r²SCAN+rVV10 predicts that rock-salt YTe (No. 225) (anion: Te) has a reaction energy for hydrolysis to H<sub>2</sub>Te of -0.22 eV per H₂O.